tetragonal Cs<sub>2</sub>HgF<sub>4</sub> (I4/mmm) by DFT (r2SCAN) -> shear modulus 11.1 GPa, Young's modulus 30.0 GPa, Poisson ratio 0.35, density 5.75 g/cm³, hydrostatic bulk modulus 33.6 GPa, universal anisotropy index 0.87
orthorhombic Hf<sub>3</sub>NbGa<sub>2</sub> (Cmmm) by DFT (r2SCAN) -> shear modulus 59.7 GPa, Young's modulus 155 GPa, Poisson ratio 0.30, density 11.3 g/cm³, hydrostatic bulk modulus 128 GPa, universal anisotropy index 0.50
monoclinic CaEu(CN<sub>2</sub>)Br<sub>2</sub> (Cm) by DFT (r2SCAN) -> shear modulus 19.0 GPa, Young's modulus 49.8 GPa, Poisson ratio 0.31, density 4.37 g/cm³, hydrostatic bulk modulus 40.2 GPa, universal anisotropy index 1.3
tetragonal AgGa<sub>2</sub>AsSe<sub>2</sub> (I-4m2) by r2SCAN+rVV10 -> shear modulus 23.2 GPa, Young's modulus 62.1 GPa, Poisson ratio 0.34, density 5.57 g/cm³, hydrostatic bulk modulus 64.4 GPa, universal anisotropy index 0.53
triclinic BaGeB<sub>2</sub>Se<sub>6</sub> (P1) by DFT (r2SCAN) -> shear modulus 22.3 GPa, Young's modulus 56.1 GPa, Poisson ratio 0.26, density 5.02 g/cm³, hydrostatic bulk modulus 37.9 GPa, universal anisotropy index 1.7
trigonal ordered W<sub>0.5</sub>Mo<sub>0.5</sub>TeSe (P-3m1) by r2SCAN+rVV10 -> shear modulus 33.8 GPa, Young's modulus 81.5 GPa, Poisson ratio 0.20, density 8.33 g/cm³, hydrostatic bulk modulus 36.7 GPa, universal anisotropy index 3.0
tetragonal WRu<sub>4</sub>Al<sub>3</sub> (I4/mmm) by DFT (r2SCAN) -> shear modulus 137 GPa, Young's modulus 349 GPa, Poisson ratio 0.27, density 10.2 g/cm³, hydrostatic bulk modulus 252 GPa, universal anisotropy index 0.01
rhombohedral SrNi<sub>3</sub> (R-3m) by DFT (r2SCAN) -> shear modulus 35.9 GPa, Young's modulus 93.2 GPa, Poisson ratio 0.30, density 6.07 g/cm³, hydrostatic bulk modulus 73.5 GPa, universal anisotropy index 4.4
Ba4O3 (P-43m) by r2SCAN+rVV10 -> shear modulus 9.3 GPa, Young's modulus 25.6 GPa, Poisson ratio 0.38, density 4.53 g/cm³, hydrostatic bulk modulus 35.2 GPa, universal anisotropy index 0.85
InSbS (C2/m) by r2SCAN+rVV10 -> shear modulus 11.3 GPa, Young's modulus 28.4 GPa, Poisson ratio 0.26, density 5.05 g/cm³, hydrostatic bulk modulus 18.0 GPa, universal anisotropy index 2.8
hexagonal Mg<sub>3</sub>ZnGa<sub>3</sub>Ge<sub>2</sub> (P-62m) by DFT (r2SCAN) -> shear modulus 18.8 GPa, Young's modulus 51.6 GPa, Poisson ratio 0.37, density 5.02 g/cm³, hydrostatic bulk modulus 65.0 GPa, universal anisotropy index 1.4
trigonal ordered Sr<sub>0.5</sub>Ca<sub>0.5</sub>CuGe (P-3m1) by DFT (r2SCAN) -> shear modulus 27.8 GPa, Young's modulus 72.1 GPa, Poisson ratio 0.30, density 5.05 g/cm³, hydrostatic bulk modulus 55.2 GPa, universal anisotropy index 0.92